According to ωB97M-V/SMD//B3LYP-D4, the second transition state in the aqueous cleavage of the Si-O bond of Si(OH)3-OSiH3 (a cluster model of SiO2) by H2F3⁻ (3 further explicit waters, etchant at 1 mol/L, associative path; at this point: H transfer) has a Wiberg bond order between the central Si and the leaving O of 0.68, an IAO charge on the central Si atom of 1.92 e and a charge of the departing O atom in the intrinsic atomic orbital basis of -1.03 e.
At the ωB97M-V/SMD//B3LYP-D4 level, the second transition state in the aqueous cleavage of the Si-O bond of Si(CH3)(OH)2-OSiH3 (a cluster model of a low-k organosilicate) by HF2⁻ (3 further explicit waters, etchant at 1 mol/L, associative path; at this point: Si-O breaks and H transfer) shows a Wiberg bond order between the central Si and the leaving O of 0.38, an IAO charge on the central Si atom of 1.82 e and a charge of the departing O atom in the intrinsic atomic orbital basis of -0.93 e.
At the ωB97M-V/SMD//B3LYP-D4 level, the third transition state in the aqueous cleavage of the Si-O bond of Si(OH)3-OH by water (3 further explicit waters, in pure water, associative path; at this point: 2 H transfers) shows a Wiberg bond order between the central Si and the leaving O of 0.51, an IAO charge on the central Si atom of 1.87 e and a charge of the departing O atom in the intrinsic atomic orbital basis of -0.87 e.
At the ωB97M-V/SMD//B3LYP-D4 level, the first intermediate in the aqueous cleavage of the Si-O bond of Si(OH)3-OAs(OH)2 (a cluster model of arsenic-doped oxide) by HF with H3O⁺ (3 further explicit waters, etchant at 1 mol/L, its parts already together, associative path; at this point: adduct) shows a Wiberg bond order between the central Si and the leaving O of 0.68, an IAO charge on the central Si atom of 1.91 e, a charge of the departing O atom in the intrinsic atomic orbital basis of -0.96 e and a WBI(Si–F, new bond) of 0.52.
At the ωB97M-V/SMD//B3LYP-D4 level, the second transition state in the aqueous cleavage of the Si-O bond of Si(OH)F2-OSiH3 (a cluster model of SiO2) by water (3 further explicit waters, in pure water, associative path; at this point: H transfer) shows a Wiberg bond order between the central Si and the leaving O of 0.69, an IAO charge on the central Si atom of 1.96 e and a charge of the departing O atom in the intrinsic atomic orbital basis of -1.02 e.
According to ωB97M-V/SMD//B3LYP-D4, the first intermediate in the aqueous cleavage of the Si-O bond of Si(OSiH3)F2-OSiH3 (a cluster model of SiO2) by two HF (3 further explicit waters, etchant at 1 mol/L, its parts already together, associative path; at this point: adduct) has a Wiberg bond order between the central Si and the leaving O of 0.67, an IAO charge on the central Si atom of 2.00 e and a charge of the departing O atom in the intrinsic atomic orbital basis of -1.00 e.
At the ωB97M-V/SMD//B3LYP-D4 level, the fourth transition state in the aqueous cleavage of the Si-O bond of Si(OSiH3)F2-OSiH3 (a cluster model of SiO2) by water (helped by NH4⁺) (3 further explicit waters, etchant at 1 mol/L, associative path; at this point: Si-O breaks) shows a Wiberg bond order between the central Si and the leaving O of 0.20, an IAO charge on the central Si atom of 2.01 e and a charge of the departing O atom in the intrinsic atomic orbital basis of -0.88 e.
At the ωB97M-V/SMD//B3LYP-D4 level, the second intermediate in the aqueous cleavage of the Si-O bond of Si(OSiH3)2(OH)-OSiH3 (a cluster model of SiO2) by acetic acid (3 further explicit waters, etchant at 1 mol/L, associative path; at this point: adduct) shows a Wiberg bond order between the central Si and the leaving O of 0.41, an IAO charge on the central Si atom of 1.87 e and a charge of the departing O atom in the intrinsic atomic orbital basis of -0.84 e.